## the reaction CH3C(O)2CHC(CH2)O* → CH3C(O)2CC(CH2)O* + H* on Mo(111)
rev-vdW-DF2 results
d(C–H) at the transition state for the bond being cleaved: 1.78 Å
absolute value of the transition-state imaginary frequency, frozen slab: 761 cm-1
net atomic Bader charges summed over the adsorbate in the transition state: -2.54 e
zero-point vibrational energy correction to the forward reaction barrier: -0.18 eV

## bond-scission step acac(ad) → CH$_{3}$C(O)CHC(CH$_{2}$)O(ad) + H(ad) on the Ru(0001) facet, acac: acetylacetonate
rev-vdW-DF2 results
d(C–H) at the transition state for the bond being cleaved: 1.43 Å
absolute value of the transition-state imaginary frequency, frozen slab: 772 cm-1
net atomic Bader charges summed over the adsorbate in the transition state: -0.86 e
zero-point vibrational energy correction to the forward reaction barrier: -0.16 eV

## dissociation of adsorbed HCO into adsorbed CO and H on Ir(111)
rev-vdW-DF2 results
d(C–H) at the transition state for the bond being cleaved: 1.18 Å
absolute value of the transition-state imaginary frequency, frozen slab: 147 cm-1
net atomic Bader charges summed over the adsorbate in the transition state: -0.12 e
zero-point vibrational energy correction to the forward reaction barrier: -0.09 eV

## CH$_{3}$CHO* dissociation to CH$_{3}$CO* + H* over the Ru/Si-terminated CsCl-type RuSi(110) slab
rev-vdW-DF2 results
d(C–H) at the transition state for the bond being cleaved: 1.49 Å
absolute value of the transition-state imaginary frequency, frozen slab: 480 cm-1
net atomic Bader charges summed over the adsorbate in the transition state: -0.33 e
zero-point vibrational energy correction to the forward reaction barrier: -0.14 eV

## CH$_{3}$CH(CH$_{3}$)NCHC_ads → CH$_{3}$C(CH$_{3}$)NCHC_ads + H_ads on silicon-terminated NiSi$_{2}$(111)
rev-vdW-DF2 results
d(C–H) at the transition state for the bond being cleaved: 1.78 Å
absolute value of the transition-state imaginary frequency, frozen slab: 628 cm-1
net atomic Bader charges summed over the adsorbate in the transition state: -1.82 e
zero-point vibrational energy correction to the forward reaction barrier: -0.19 eV

## dissociation of adsorbed CH$_{2}$C into adsorbed CHC and H on Ni(111)
rev-vdW-DF2 results
d(C–H) at the transition state for the bond being cleaved: 1.34 Å
absolute value of the transition-state imaginary frequency, frozen slab: 499 cm-1
net atomic Bader charges summed over the adsorbate in the transition state: -0.64 e
zero-point vibrational energy correction to the forward reaction barrier: -0.16 eV

## elementary step CH$_{2}$CHCH* → CHCHCH* + H* on the Ni-terminated (100) surface of δ-Ni$_{2}$Si (axes b < a < c)
rev-vdW-DF2 results
d(C–H) at the transition state for the bond being cleaved: 1.71 Å
absolute value of the transition-state imaginary frequency, frozen slab: 673 cm-1
net atomic Bader charges summed over the adsorbate in the transition state: -1.23 e
zero-point vibrational energy correction to the forward reaction barrier: -0.15 eV

## the reaction RhCp(CO)2* + O* → Rh(cyclo[CCHCHCHCH])(CO)2* + OH* on Rh(111) precovered with 5.1 O per nm², 1.57 nm² cell
rev-vdW-DF2 results
d(C–H) at the transition state for the bond being cleaved: 1.48 Å
H-O separation at the saddle point for the nascent bond: 1.12 Å
absolute value of the transition-state imaginary frequency, frozen slab: 896 cm-1
net atomic Bader charges summed over the adsorbate in the transition state: -0.64 e
zero-point vibrational energy correction to the forward reaction barrier: -0.18 eV

## the reaction cyclo[CH2CH2CH2CH2CH2CH]* → cyclo[CH2CH2CH2CH2CHCH]* + H* on Al-terminated RuAl(100)
rev-vdW-DF2 results
d(C–H) at the transition state for the bond being cleaved: 1.88 Å
absolute value of the transition-state imaginary frequency, frozen slab: 413 cm-1
net atomic Bader charges summed over the adsorbate in the transition state: -0.89 e
zero-point vibrational energy correction to the forward reaction barrier: -0.15 eV

## dissociation of adsorbed CH$_{3}$CH(CH$_{3}$)O into adsorbed CH$_{3}$C(CH$_{3}$)O and H on Cu(111)
rev-vdW-DF2 results
d(C–H) at the transition state for the bond being cleaved: 1.72 Å
absolute value of the transition-state imaginary frequency, frozen slab: 791 cm-1
net atomic Bader charges summed over the adsorbate in the transition state: -0.48 e
zero-point vibrational energy correction to the forward reaction barrier: -0.21 eV

## CH$_{3}$CCH$_{2}$N(CH$_{3}$)CH$_{3}$* dissociation to CH$_{3}$CCHN(CH$_{3}$)CH$_{3}$* + H* on the NiAl(110) surface exposing both Al and Ni
rev-vdW-DF2 results
d(C–H) at the transition state for the bond being cleaved: 1.50 Å
absolute value of the transition-state imaginary frequency, frozen slab: 874 cm-1
net atomic Bader charges summed over the adsorbate in the transition state: -1.10 e
zero-point vibrational energy correction to the forward reaction barrier: -0.15 eV

## reaction CH* → C* + H* on Al-terminated Al$_{3}$Ti(110)
rev-vdW-DF2 results
d(C–H) at the transition state for the bond being cleaved: 1.82 Å
absolute value of the transition-state imaginary frequency, frozen slab: 729 cm-1
net atomic Bader charges summed over the adsorbate in the transition state: -2.51 e
zero-point vibrational energy correction to the forward reaction barrier: -0.15 eV